An yttrium substitutional on silicon (Y_Si) in 3C-silicon carbide (space group F-43m, cubic) (q = -1, no scattering by free electrons or holes) was studied in PBEsol (partly with r²SCAN force constants) + T-matrix and Boltzmann transport (remark: the same calculation in r2SCAN missed its lab check on dopants that give free carriers; the defect's scattering is probably a little low; may not be converged in the phonon mesh; rough, as it's largely extrapolated to long waves; from a small supercell, whose images affect the defect strongly), where its κph (T = 300 K, n_def = 1 × 10²¹ cm⁻³) equals 62.9 W/m-K.